First-principles data

Crystal	System	Method	Remark	Result
amorphous In-Ga oxide (In:Ga = 1:2)	Ga atom (bonded to 5 O at 1.86 to 2.16 Å), defect-free, quenched sample 3	LAK on r2SCAN geometries	such values missed their lab check; a learned potential made the glass	quadrupole coupling C_Q of ⁷¹Ga 12.9 MHz
a-In-Ga-O (cation ratio In:Ga = 1:5)	Ga atom (bonded to 5 O; 3.37 Å from the defect) at an O vacancy holding one H (charge -1; as H on metal; the missing O was bonded to 1 In and 2 Ga; nearest metals Ga at 1.7 Å, In at 1.9 Å, Ga at 2.1 Å, Ga at 3.1 Å and Ga at 3.6 Å)	HSE06 on r2SCAN geometries	such values missed their lab check; a learned potential made the glass; metals trap two of the electrons, and in HSE06 such forms are almost never as stable as charge +1	quadrupole coupling C_Q of ⁷¹Ga -12.0 MHz
amorphous In-Ga-Zn-O (In:Ga:Zn = 1:4:1)	Ga atom (bonded to 4 O; 2.97 Å from the defect) at interstitial H (charge -1; as a hydroxyl; nearest metals Ga at 2.5 Å, Zn at 2.7 Å, In at 2.7 Å, Ga at 3.0 Å and In at 3.0 Å)	LAK on r2SCAN geometries	such values missed their lab check; a learned potential made the glass; it may ionize in a larger cell; metals trap two of the electrons, and in HSE06 such forms are almost never as stable as charge +1; includes a lasting rearrangement of the glass	quadrupole coupling C_Q of ⁷¹Ga 13.9 MHz
amorphous Ga-Zn oxide (Ga:Zn = 2:1)	Ga atom (bonded to 4 O; 3.86 Å from the defect) at interstitial H (charge -1; as a hydroxyl; nearest metals Zn at 2.3 Å, Ga at 2.4 Å, Zn at 2.9 Å, Ga at 2.9 Å and Ga at 3.1 Å)	r2SCAN	such values missed their lab check; a learned potential made the glass; metals trap two of the electrons; includes a lasting rearrangement of the glass; the sign means little, as η is near 1	quadrupole coupling C_Q of ⁷¹Ga 15.0 MHz; field-gradient asymmetry η 0.94
a-Ga-Zn-O (cation ratio Ga:Zn = 1:1)	Ga atom (bonded to 5 O at 1.85 to 2.05 Å), defect-free, quenched sample 8	LAK on r2SCAN geometries	such values missed their lab check; a learned potential made the glass	quadrupole coupling C_Q of ⁷¹Ga 9.7 MHz
Ga2O3 (amorphous)	Ga atom (bonded to 5 O; 2.10 Å from the defect) at an O vacancy (charge +2; the missing O was bonded to 4 Ga; nearest metals Ga at 2.1 Å, Ga at 2.1 Å, Ga at 2.3 Å, Ga at 2.4 Å and Ga at 3.1 Å)	LAK on r2SCAN geometries	such values missed their lab check; a learned potential made the glass	quadrupole coupling C_Q of ⁷¹Ga 18.8 MHz
amorphous In-Ga-Zn oxide (In:Ga:Zn = 2:1:2)	Ga atom (bonded to 4 O; 3.23 Å from the defect) at an O vacancy holding two H (charge 0; as two H on metals; the missing O was bonded to 3 In and 1 Zn; nearest metals In at 2.0 Å, Zn at 2.1 Å, In at 2.2 Å, In at 2.3 Å and Zn at 3.6 Å)	LAK on r2SCAN geometries	such values missed their lab check; a learned potential made the glass	quadrupole coupling C_Q of ⁷¹Ga -12.2 MHz
a-Ga-Zn-O (cation ratio Ga:Zn = 1:2)	Ga atom (bonded to 4 O; 3.89 Å from the defect) at interstitial H (charge -1; as H on metal; nearest metals Ga at 1.6 Å, Zn at 2.9 Å, Zn at 3.1 Å, Ga at 3.2 Å and Zn at 3.4 Å)	LAK on r2SCAN geometries	such values missed their lab check; a learned potential made the glass; usually not the lowest form at this charge	quadrupole coupling C_Q of ⁷¹Ga 21.0 MHz
melt-quenched amorphous InGaZnO4 (quench rate 3 K/ps)	Ga atom (bonded to 4 O; 3.70 Å from the defect) at an O vacancy (charge +2; the missing O was bonded to 1 In, 1 Ga and 1 Zn; nearest metals In at 2.1 Å, Ga at 2.4 Å, Zn at 2.7 Å, Ga at 3.6 Å and Ga at 3.7 Å)	HSE06 on r2SCAN geometries	such values missed their lab check; a learned potential made the glass; includes a lasting rearrangement of the glass	quadrupole coupling C_Q of ⁷¹Ga 13.2 MHz
a-In-Ga-O (cation ratio In:Ga = 1:1)	Ga atom (neighbours O at 1.81, 1.83, 1.83 and 1.84 Å; nearest metal Ga at 3.10 Å; 2.43 Å from the defect) at interstitial H (charge +1; as a hydroxyl; nearest metals Ga at 2.4 Å, Ga at 2.5 Å, In at 2.6 Å, In at 2.6 Å and In at 2.7 Å)	r2SCAN	such values missed their lab check; a learned potential made the glass; the sign means little, as η is near 1	quadrupole coupling C_Q of ⁷¹Ga -12.4 MHz; field-gradient asymmetry η 0.98
amorphous In-Ga-Zn-O (In:Ga:Zn = 3:2:1)	Ga atom (bonded to 4 O; 3.72 Å from the defect) at interstitial H (charge -1; as H on metal; nearest metals In at 1.8 Å, In at 2.2 Å, Zn at 2.8 Å, In at 3.2 Å and Ga at 3.4 Å)	HSE06 on r2SCAN geometries	such values missed their lab check; a learned potential made the glass; usually not the lowest form at this charge	quadrupole coupling C_Q of ⁷¹Ga 14.2 MHz
amorphous In-Ga-Zn-O (In:Ga:Zn = 1:1:2)	Ga atom (bonded to 4 O and 1 H; to 4 O without the defect; 1.72 Å from the defect) at an O vacancy holding one H (charge -1; as H on metal; the missing O was bonded to 1 In, 1 Ga and 2 Zn; nearest metals In at 1.6 Å, Ga at 1.6 Å, Zn at 2.5 Å, Ga at 2.9 Å and Zn at 2.9 Å)	r2SCAN	such values missed their lab check; a learned potential made the glass; metals trap two of the electrons, and in HSE06 such forms are almost never as stable as charge +1; the sign means little, as η is near 1	quadrupole coupling C_Q of ⁷¹Ga 15.2 MHz; field-gradient asymmetry η 0.90
amorphous Ga-Zn oxide (Ga:Zn = 5:1)	Ga atom (bonded to 4 O at 1.82 to 1.88 Å), defect-free, quenched sample 8	r2SCAN with semicore states	such values missed their lab check; a learned potential made the glass	quadrupole coupling C_Q of ⁷¹Ga 13.9 MHz
amorphous In-Ga-Zn oxide (In:Ga:Zn = 1:3:2)	Ga atom (neighbours O at 1.84, 1.87, 1.89 and 2.09 Å; H at 1.77 Å; nearest metal Zn at 2.93 Å; 1.77 Å from the defect) at interstitial H (charge -1; as H on metal; nearest metals Ga at 1.8 Å, In at 1.9 Å, Ga at 3.1 Å, Ga at 3.3 Å and Ga at 3.3 Å)	r2SCAN	such values missed their lab check; a learned potential made the glass; usually not the lowest form at this charge; includes a lasting rearrangement of the glass	quadrupole coupling C_Q of ⁷¹Ga -18.2 MHz; field-gradient asymmetry η 0.42
amorphous Ga-Zn oxide (Ga:Zn = 1:5)	Ga atom (bonded to 4 O at 1.82 to 1.90 Å), defect-free, quenched sample 7	r2SCAN with semicore states	such values missed their lab check; a learned potential made the glass	quadrupole coupling C_Q of ⁷¹Ga 7.3 MHz
amorphous In-Ga-Zn oxide (In:Ga:Zn = 1:2:1)	Ga atom (bonded to 4 O; 2.70 Å from the defect) at interstitial H (charge +1; as a hydroxyl; nearest metals Ga at 2.4 Å, Ga at 2.5 Å, In at 2.6 Å, Ga at 2.7 Å and In at 3.0 Å)	LAK on r2SCAN geometries	such values missed their lab check; a learned potential made the glass	quadrupole coupling C_Q of ⁷¹Ga -17.2 MHz
amorphous In-Ga-Zn-O (In:Ga:Zn = 2:3:1)	Ga atom (bonded to 4 O; 3.65 Å from the defect) at an O vacancy (charge +2; the missing O was bonded to 2 Ga and 1 Zn; nearest metals Zn at 2.2 Å, In at 2.5 Å, Ga at 2.7 Å, Ga at 3.0 Å and Zn at 3.2 Å)	r2SCAN	such values missed their lab check; a learned potential made the glass	quadrupole coupling C_Q of ⁷¹Ga 5.4 MHz; field-gradient asymmetry η 0.77
amorphous In-Ga oxide (In:Ga = 2:1)	Ga atom (bonded to 4 O at 1.86 to 1.89 Å), defect-free, quenched sample 7	r2SCAN with semicore states	such values missed their lab check; a learned potential made the glass	quadrupole coupling C_Q of ⁷¹Ga -17.2 MHz
amorphous In-Ga-Zn-O (In:Ga:Zn = 1:3:6)	Ga atom (bonded to 4 O; 3.98 Å from the defect) at an O vacancy holding one H (charge -1; as H on metal; the missing O was bonded to 2 Ga and 2 Zn; nearest metals Zn at 1.8 Å, Zn at 2.2 Å, Ga at 2.7 Å, Ga at 3.1 Å and Ga at 3.4 Å)	HSE06 on r2SCAN geometries	such values missed their lab check; a learned potential made the glass; it may ionize in a larger cell; metals trap two of the electrons, and in HSE06 such forms are almost never as stable as charge +1	quadrupole coupling C_Q of ⁷¹Ga 17.8 MHz